DFT results

non-crystalline InGaZnO₄, O atom (bonded to 2 In, 1 Ga and 1 Zn; 3.69 Å from the defect) at an O vacancy (charge 0; the missing O was bonded to 2 In and 1 Ga; nearest metals In at 1.4 Å, Ga at 1.7 Å, In at 2.2 Å, Ga at 3.7 Å and Ga at 3.7 Å) by r²SCAN (remark: such values missed their lab check; a learned potential made the glass) => quadrupole coupling C_Q of ¹⁷O 2.87 MHz, field-gradient asymmetry η 0.72
4H-SiC in P6₃mc, #186, Si–N defect pair (Si_C–Nᵢ), 4H, q = +1, C site (4 × Si at 1.88–1.90 Å) by r²SCAN (remark: such values missed their lab check) => initial-state C 1s binding-energy shift from the perfect crystal (one atom 2.4 Å from the defect's centre) 1.90 eV, initial-state C 1s binding-energy shift from the perfect crystal (one atom 3.0 Å from the defect's centre, the lower in value of 2 sorts there) 0.17 eV, initial-state C 1s binding-energy shift from the perfect crystal (one atom 3.0 Å from the defect's centre, the higher in value of 2 sorts there) 0.40 eV, initial-state C 1s binding-energy shift from the perfect crystal (one atom 3.2 Å from the defect's centre) 0.64 eV, initial-state C 1s binding-energy shift from the perfect crystal (one atom 3.3 Å from the defect's centre, the 3rd highest in value of 3 sorts there) 0.03 eV, initial-state C 1s binding-energy shift from the perfect crystal (one atom 3.3 Å from the defect's centre, the 2nd highest in value of 3 sorts there) 0.21 eV
amorphous indium-gallium oxide (2:1 In:Ga), O atom (bonded to 1 In and 2 Ga; 2.60 Å from the defect) at interstitial H (charge +1; as a hydroxyl; nearest metals Ga at 2.5 Å, Ga at 2.6 Å, In at 2.7 Å, In at 2.8 Å and In at 2.9 Å) by r²SCAN (remark: not checked against measurements; a learned potential made the glass; without the cell's charged background, about 0.2 eV higher per unit of positive charge; with the core hole its sign may differ) => initial-state O 1s binding-energy shift (relative to its element's mean in the defect-free film) 0.11 eV, initial-state O 1s binding-energy shift (relative to the same atom without the defect) -0.10 eV
methylated amorphous SiO2 (a model of SiOCH), with 2.8 Si-CH3 and 1.4 OH per nm², reaction O-H* + Ru(acac)3 → O-Ru(acac)2* + Hacac (Ru(acac)3 = tris(acetylacetonato)ruthenium) at a full inhibitor layer of acetic acid (bound by AcOH + OH* → C2H3O2* + H2O; 0.7 per nm²), 1.45 nm² cell, gas at 10 Pa by transition-state theory on optB88-vdW//r2SCAN+rVV10 (remark: not checked against measurements; crowded by its periodic images; one patch of a glass that a learned potential made; the slab may have a lower form; with estimated vibrations) => Arrhenius activation energy of the reaction from the adsorbed state (250 °C) 2.37 eV, log10 of the rate constant of the reaction from the adsorbed state in s⁻¹ (250 °C) -12.3
Mo(CO)₅ adsorbed on the Mo/N-terminated (001) surface of β-Mo₂N by rev-vdW-DF2 (remark: this method missed its lab check) => formation energy (against Mo(s), CH4(g), H2O(g) and H2(g)) 5.66 eV
the gas-phase ion-pair formation e⁻ + C2Cl4 → CCl2⁺ + CCl2⁻ + e⁻, parent molecule: tetrachloroethylene by B2GP-PLYP-D3(BJ)//ωB97X-D3(BJ) (remark: not checked against measurements) => thermochemical threshold energy at 0 K 12.46 eV
Ti(O)H → TiO + H (gas phase) by CCSD(T)//ωB97X-D3(BJ) (remark: not checked against measurements; some of this molecule's thresholds have a large triples correction) => bond dissociation energy at 0 K 2.54 eV
gas-phase reaction HfCpCl3 + Si(OCH3)(OSiH3)3 → Hf(CH3O)CpCl2 + SiCl(OSiH3)3, second reactant: a molecular model of a methoxy group; surface modeled: silica by ωB97X-D3(BJ) (remark: another of the model's groups binds in the highest saddle, which may lie too low) => activation entropy at 298 K and 1 bar (from separated reactants, singlet path) -283.0 J/(mol K), zero-point contribution to the activation enthalpy (from separated reactants, singlet path) 10.2 kJ/mol
gas-phase dissociative ionization e⁻ + SnH2(NCMe) → SnH2⁺ (as loosely held pieces) + MeCN + 2 e⁻, NCMe: acetonitrile by ωB97M-V//ωB97X-D3(BJ) (remark: not checked against measurements) => thermochemical threshold energy at 0 K 8.30 eV
Ir in Fm-3m, #225, (11 -1 1) face, unreconstructed (100) vicinal by RPBE on rescaled PBEsol geometries (remark: not checked against measurements) => surface energy 2.67 J/m²
gas-phase reaction AlH3 + HF → AlH2F + H2 by ωB97M(2)//PBE0-D3(BJ) => reaction enthalpy at 298 K -173.6 kJ/mol
adsorbate-free Pt(111), etch step NF3(g) → F (on 1 Pt) + NF2 (on 1 Pt) (NF3 breaking its N-F bond), surface unit cell of 1.07 nm² by transition-state theory on RPBE//r2SCAN+rVV10 (remark: not checked against measurements; its electronic state is in doubt) => log10 of the rate of crossing the barrier in s⁻¹ (from the gas at 1 Torr, per free site, 25 °C) -12.7, log10 of the rate of crossing the barrier in s⁻¹ (from the gas at 1 Torr, per free site, 250 °C) -6.4, log10 of the rate of crossing the barrier in s⁻¹ (from the gas at 1 Torr, per free site, 600 °C) -2.9